First-principles data

near-interfacial (V_O + N) defect in the a-Al2O3/bixbyite In2O3(001) heterostructure, 2.4 Å into the bixbyite In2O3 from interface 1 by TASK (remark: one site in one model; a metastable level in HSE06; the defect moves or rebonds away from this site; includes a wider rearrangement of the stack; the same calculation in HSE06 missed its lab check) => E_V-referenced ε(+3/+2) of bixbyite In2O3 0.70 eV